DFT results

wurtzite AlN with 8.33% La on the cation sublattice, the La atoms occupying only every other basal plane, Al₄₄La₄N₄₈ cell relaxed to zero stress, spatially uniform P reversal passing through the layered hexagonal configuration / r²SCAN+rVV10 / mean anion travel with respect to the cation sublattice: 1.210 angstrom / effective charge per anion over the polarization reversal path: -2.95 e
TS1 for Si–N cleavage by H₃PO₄ in the SiCN cluster model Si(CH₃)(NH₂)₂-NHSiH₃ in aqueous solution, 3 further explicit waters, etchant at 1 mol/L, associative path; at this point: Si-O forms / ωB97M-V/SMD//B3LYP-D4 / Wiberg bond order (WBO) of the silicon–nitrogen bond to the leaving group: 0.81 / intrinsic atomic orbital partial charge on the central silicon atom: 1.65 e / charge of the departing N atom in the intrinsic atomic orbital basis: -1.16 e / Wiberg index of the developing Si···O bond: 0.28